PBEsol run on Y3Zn11 [C2/m], neutral Y interstitial, 28-atom cell, Y-rich finished: formation energy = 1.9 eV
HSE06 run on AuSr4N2I [R-3m], point defect V_{Au}^{0}, pure-element reservoirs, 32-atom supercell (remark: doubtful: it includes the strain energy of another functional's geometry) finished: formation energy = 0.6 eV
vdW-DF-C09 run on RuV12Ge3 [Pmmm], neutral vanadium-on-Ge antisite (site 1 of 2), pure-element reservoirs, 32-atom supercell (remark: doubtful: it includes the strain energy of another functional's geometry) finished: formation energy = 1.3 eV
r2SCAN+D3(BJ) run on Cd2MgS2Se [Cm], point defect V_{Cd}^{0} (site 4 of 4), pure-element reservoirs, 36-atom supercell (remark: doubtful: it includes the strain energy of another functional's geometry) finished: formation energy = 4.1 eV
vdW-DF3-opt1 run on PdAu [C2/m], neutral H interstitial, 36-atom cell, Au-rich (remark: doubtful: it includes the strain energy of another functional's geometry) finished: formation energy = -0.2 eV
HSE06 run on HfMo2 [Fd-3m], neutral Hf vacancy, 24-atom cell, Hf-rich (remark: doubtful: it includes the strain energy of another functional's geometry) finished: formation energy = 6.6 eV
PBEsol run on NiPdCo4 [P-6m2], point defect V_{Co}^{0} (next to 9 Co and 3 Pd), pure-element reservoirs, 54-atom supercell finished: formation energy = 1.9 eV
PET-OMat-S+D3(BJ) (machine-learned potential) run on Zn5MgSSe5 [Pm], point defect V_{Se}^{0} (site 2 of 5), pure-element reservoirs, 24-atom supercell finished: formation energy = 3.7 eV
r²SCAN run on NiScNO [Pmmm], point defect V_{Sc}^{0}, pure-element reservoirs, 32-atom supercell finished: formation energy = 9.7 eV
PET-MAD-S 1.6 (machine-learned potential) run on Zr8CN7 [P4/mmm], point defect V_{N}^{0} (site 4 of 4), pure-element reservoirs, 32-atom supercell finished: formation energy = 3.0 eV
r²SCAN run on Al2NbZr3C2 [P3m1], point defect Nb_{Zr}^{0} (site 1 of 3), pure-element reservoirs, 32-atom supercell finished: formation energy = 0.4 eV
PET-MAD-S 1.6 (machine-learned potential) run on La4Ag2O [I4/mmm], neutral H interstitial, 35-atom cell, from the pure elements finished: formation energy = -0.6 eV
MACE-MPA-0 (machine-learned potential) run on Nb7SrO9 [P4/mmm], point defect V_{Nb}^{0} (site 1 of 3), pure-element reservoirs, 34-atom supercell finished: formation energy = 1.7 eV
MACE-MPA-0+D3(BJ) (machine-learned potential) run on ordered ZnSe0.375Te0.625 [Cm], point defect Se_{Te}^{0} (site 3 of 5), pure-element reservoirs, 32-atom supercell finished: formation energy = -0.6 eV
r²SCAN run on Rh3ZrGe2 [P6_3/mmc], point defect Ge_{Rh}^{0} (11-fold site), pure-element reservoirs, 36-atom supercell finished: formation energy = 2.4 eV
HSE06 run on Bi2Ba4S [C2/m], point defect S_{i}^{0}, pure-element reservoirs, 28-atom supercell (remark: doubtful: it includes the strain energy of another functional's geometry) finished: formation energy = -1.8 eV
r2SCAN+D3(BJ)-ATM run on Cu2HgI4 [P-42m], neutral I vacancy, 28-atom cell, from the pure elements finished: formation energy = 1.8 eV
r2SCAN+rVV10 run on ordered Sn0.2Si0.8 [Cm], point defect Si_{i}^{0}, 30-atom simulation cell, Sn-rich chemical potentials finished: formation energy = 3.2 eV
r²SCAN run on ScTe3, point defect V_{Sc}^{0} in a sheet, 32-atom simulation cell, Sc-rich chemical potentials finished: formation energy = 4.7 eV
WC run on ordered Zr0.75Hf0.25O2 [Pmm2], point defect V_{O}^{0} (site 2 of 6), pure-element reservoirs, 24-atom supercell (remark: doubtful: it includes the strain energy of another functional's geometry) finished: formation energy = 6.3 eV
LDA run on ordered MoSe0.25Te1.75 [Cm], point defect V_{Mo}^{0} (site 4 of 4), pure-element reservoirs, 24-atom supercell (remark: doubtful: it includes the strain energy of another functional's geometry) finished: formation energy = 3.4 eV
SOGGA run on Sc3SiS2 [Immm], point defect Si_{S}^{0}, pure-element reservoirs, 30-atom supercell (remark: doubtful: it includes the strain energy of another functional's geometry) finished: formation energy = 2.7 eV
HSE06 run on GaIn2P2As [Cm], point defect P_{As}^{0}, pure-element reservoirs, 36-atom supercell (remark: doubtful: it includes the strain energy of another functional's geometry) finished: formation energy = 0.0 eV
HSE06 run on ZnAu3Y4 [P4/mmm], point defect V_{Au}^{0} (8-fold site), pure-element reservoirs, 32-atom supercell (remark: doubtful: it includes the strain energy of another functional's geometry) finished: formation energy = 2.1 eV
PBEsol run on AlGaTi4N2 [P-6m2], point defect Al_{Ti}^{0} (site 2 of 2), pure-element reservoirs, 32-atom supercell finished: formation energy = 2.0 eV
r²SCAN run on Sc3Y5 [P4mm], point defect V_{Sc}^{0} (next to 4 Sc and 8 Y), 32-atom simulation cell, Y-rich chemical potentials finished: formation energy = 2.0 eV
PBEsol run on ordered In0.6Ga0.4P [Imm2], point defect Ga_{P}^{0} (site 1 of 3), pure-element reservoirs, 30-atom supercell finished: formation energy = 2.3 eV
MACE-MPA-0 (machine-learned potential) run on Mo2ZrN3 [P6_3/mcm], point defect V_{Mo}^{0}, pure-element reservoirs, 36-atom supercell finished: formation energy = 0.5 eV
MS1 run on AgAuZr2 [P4/mmm], point defect V_{Zr}^{0}, pure-element reservoirs, 32-atom supercell (remark: doubtful: it includes the strain energy of another functional's geometry) finished: formation energy = 2.0 eV
r²SCAN run on YNaP2S6 [P-1], point defect V_{P}^{0} (site 1 of 2), pure-element reservoirs, 40-atom supercell finished: formation energy = 3.4 eV
PBEsol run on Mo2WTa2 [Fmm2], point defect V_{Mo}^{0} (8-fold site), pure-element reservoirs, 35-atom supercell finished: formation energy = 4.1 eV
PET-MAD-S 1.6 (machine-learned potential) run on Nb5Ta2Ti [I4/mmm], point defect Ti_{Nb}^{0} (next to 8 Nb), pure-element reservoirs, 32-atom supercell finished: formation energy = 0.2 eV